First-principles data

- amorphous SiO2 with 4.1 F per nm², C atom (bonded to H, C and N; one of 2 alike) of intact adsorbed imidazole, coverage 0.69 per nm²: r2SCAN on r2SCAN+rVV10 geometries (remark: one small patch, and a learned potential made the glass; the surface is metastable, as it has a lower form) net Bader charge of the carbon atom in the ground state 0.36 e, final-state Bader charge of C, including the core-hole charge -0.78 e, increase in the adsorbate's Bader electron population with the core hole (an overestimate of the charge transfer) 0.13, full span of initial-state C 1s XPS shifts within the set of like atoms (highest − lowest) 0.15 eV
- pristine p(2×2)-reconstructed Si(100) with buckled dimers, C atom (in C4H10N; bonded to 3 H and C; one of 2 alike) of reacted SiH3(NEt2) (split into SiH3 (on Si) and C4H10N (on Si)), coverage 0.85 per nm²: r2SCAN on r2SCAN+rVV10 geometries (remark: other products may be lower) net Bader charge of the carbon atom in the ground state 0.06 e, final-state Bader charge of C, including the core-hole charge -1.10 e, increase in the adsorbate's Bader electron population with the core hole (an overestimate of the charge transfer) 0.16, full span of initial-state C 1s XPS shifts within the set of like atoms (highest − lowest) 0.07 eV
- OH-terminated m-HfO2(-111) (terminal OH: 2.3 nm⁻², bridging OH: 2.3 nm⁻²), C atom (bonded to 3 H and Al; C-Al 1.95 Å) of intact adsorbed AlMe2Cl, coverage 0.76 per nm²: r2SCAN on r2SCAN+rVV10 geometries net Bader charge of the carbon atom in the ground state -0.65 e, final-state Bader charge of C, including the core-hole charge -1.35 e, increase in the adsorbate's Bader electron population with the core hole (an overestimate of the charge transfer) 0.11
- adsorbate-free Ru(0001), C atom (in C2H6N; bonded to 3 H and N; one of 2 alike) of reacted W(NtBu)2(NMe2)2 (split into C10H24N3W (on Ru) and C2H6N (on Ru)), coverage 0.63 per nm²: r2SCAN on r2SCAN+rVV10 geometries (remark: other products may be lower) net Bader charge of the carbon atom in the ground state 0.38 e, final-state Bader charge of C, including the core-hole charge -0.75 e, increase in the adsorbate's Bader electron population with the core hole (an overestimate of the charge transfer) 0.60, full span of initial-state C 1s XPS shifts within the set of like atoms (highest − lowest) 0.19 eV
- 0.25 ML O(fcc)/Ir(111)-(2×2), C atom (bonded to H, C and 2 Co, and to Ir of the surface) of intact adsorbed dicobalt hexacarbonyl tert-butylacetylene, coverage 0.98 per nm²: r2SCAN on r2SCAN+rVV10 geometries (remark: at best metastable, as a reacted form is lower) net Bader charge of the carbon atom in the ground state -0.27 e, final-state Bader charge of C, including the core-hole charge -1.08 e, increase in the adsorbate's Bader electron population with the core hole (an overestimate of the charge transfer) 0.90
- bare Mo(110), C atom (bonded to 3 H and N; one of 2 alike) of intact adsorbed 1,3-dimethylimidazol-2-ylidene, coverage 0.89 per nm²: r2SCAN on r2SCAN+rVV10 geometries net Bader charge of the carbon atom in the ground state 0.34 e, final-state Bader charge of C, including the core-hole charge -0.79 e, increase in the adsorbate's Bader electron population with the core hole (an overestimate of the charge transfer) 0.63
- amorphous Si3N4 with 4.3 NH2 and 4.3 NH per nm², C atom (in C6O6W; bonded to O and W, and to N of the surface) of reacted W(CO)6 (inserted into a surface Si-N bond), coverage 0.86 per nm²: r2SCAN on r2SCAN+rVV10 geometries (remark: one small patch, and a learned potential made the glass; the surface is metastable, as it has a lower form; other products may be lower) net Bader charge of the carbon atom in the ground state 1.03 e